{"compound": "Ruddlesden-Popper Ba2O4Zr", "space_group": "I4/mmm", "method": "r²SCAN", "bulk modulus [GPa]": 116}
{"compound": "CoB (cobalt monoboride)", "space_group": "Pnma", "method": "r²SCAN", "bulk modulus [GPa]": 326}
{"compound": "Pb2MoO5 (lead oxymolybdate)", "space_group": "C2/m", "method": "r2SCAN+rVV10", "bulk modulus [GPa]": 40}
{"compound": "Ag2BaO4", "space_group": "I41/a", "method": "r2SCAN+U", "bulk modulus [GPa]": 97}
{"compound": "InSn2S4", "space_group": "R-3m", "method": "r²SCAN", "bulk modulus [GPa]": 33}
{"compound": "BSiY", "space_group": "P-6m2", "method": "r²SCAN", "bulk modulus [GPa]": 134}
{"compound": "O5Sc2Ti", "space_group": "Cmc21", "method": "r2SCAN+rVV10", "bulk modulus [GPa]": 176}
{"compound": "Nb3O10Sr4", "space_group": "I4/mmm", "method": "r2SCAN+rVV10", "bulk modulus [GPa]": 168}
{"compound": "Ca3CuSr", "space_group": "P21/m", "method": "r²SCAN", "bulk modulus [GPa]": 16}
{"compound": "Cd3Te2S", "space_group": "Imm2", "method": "r2SCAN+rVV10", "bulk modulus [GPa]": 48}
{"compound": "Bi2Pd2Sr", "space_group": "P21/m", "method": "r2SCAN+rVV10", "bulk modulus [GPa]": 75}
{"compound": "O6VY3", "space_group": "R-3", "method": "r2SCAN+U+rVV10", "bulk modulus [GPa]": 161}
{"compound": "CuMg2O8V2", "space_group": "P-1", "method": "r2SCAN+U", "bulk modulus [GPa]": 77}
{"compound": "LaNi2Zn5", "space_group": "Immm", "method": "r²SCAN", "bulk modulus [GPa]": 86}
{"compound": "HfO8Ti3", "space_group": "P-1", "method": "r²SCAN", "bulk modulus [GPa]": 147}
{"compound": "TcSi", "space_group": "P213", "method": "r²SCAN", "bulk modulus [GPa]": 242}
{"compound": "ZnGeAsP", "space_group": "I212121", "method": "r²SCAN", "bulk modulus [GPa]": 77}
{"compound": "CaO4Ti2", "space_group": "Cmcm", "method": "r2SCAN+U", "bulk modulus [GPa]": 176}
{"compound": "Mg3Ag6Ga", "space_group": "P21/m", "method": "r²SCAN", "bulk modulus [GPa]": 80}
{"compound": "Au3Zr", "space_group": "Pmmn", "method": "r²SCAN", "bulk modulus [GPa]": 159}
{"compound": "N4YZr3", "space_group": "R-3m", "method": "r²SCAN", "bulk modulus [GPa]": 238}
{"compound": "BeMgSe2", "space_group": "I-42d", "method": "r2SCAN+rVV10", "bulk modulus [GPa]": 64}
{"compound": "Ca2TaMoO6", "space_group": "P21/c", "method": "r2SCAN+U", "bulk modulus [GPa]": 174}
{"compound": "Co2Pt3", "space_group": "I4/mmm", "method": "r²SCAN", "bulk modulus [GPa]": 237}
{"compound": "Ge7Os3", "space_group": "Im-3m", "method": "r²SCAN", "bulk modulus [GPa]": 162}
{"compound": "BiSe2Y4", "space_group": "Cmcm", "method": "r²SCAN", "bulk modulus [GPa]": 71}
{"compound": "Hg2Se3Zn", "space_group": "Imm2", "method": "r²SCAN", "bulk modulus [GPa]": 54}
{"compound": "Ta2Se3", "space_group": "P21/m", "method": "r²SCAN", "bulk modulus [GPa]": 71}
{"compound": "Ga11NO15", "space_group": "P1", "method": "r²SCAN", "bulk modulus [GPa]": 198}
{"compound": "NiSe3U", "space_group": "Pnma", "method": "r²SCAN", "bulk modulus [GPa]": 66}
{"compound": "C2CdTi3 MAX phase", "method": "r²SCAN", "bulk modulus [GPa]": 148}
{"compound": "GaTaZn2", "space_group": "P4/mmm", "method": "r²SCAN", "bulk modulus [GPa]": 148}